Computed values

| Formula | Symmetry | System | Functional | Remark | Result |
|---|---|---|---|---|---|
| ferroelectric orthorhombic hafnia | - | arsenic incorporated on the hafnium sublattice | r2SCAN | - | shortest As–O separation, defect charge +1 1.81 angstrom; off-centre displacement of the As atom at charge +1 0.28 angstrom; shortest As–O separation, defect charge -1 1.83 angstrom; off-centre displacement of the As atom at charge -1 0.38 angstrom |
| tungsten(VI) oxide | P2_1/c | arsenic at an interstitial site | DD-RSH-CAM | - | shortest As–O separation, defect charge +3 1.81 angstrom |
| cubic STO | - | arsenic incorporated on the titanium sublattice | DD-RSH-CAM | this charge state isn't settled | shortest As–O separation, defect charge +1 1.84 angstrom; off-centre displacement of the As atom at charge +1 0.00 angstrom; shortest As–O separation, defect charge -1 1.82 angstrom; off-centre displacement of the As atom at charge -1 0.29 angstrom |
| HfZrO4 | P-1 | As on Hf's site, an ordered alloy | DD-RSH-CAM | - | shortest As–O separation, defect charge +1 1.79 angstrom; off-centre displacement of the As atom at charge +1 0.25 angstrom; shortest As–O separation, defect charge -1 1.79 angstrom; off-centre displacement of the As atom at charge -1 0.43 angstrom |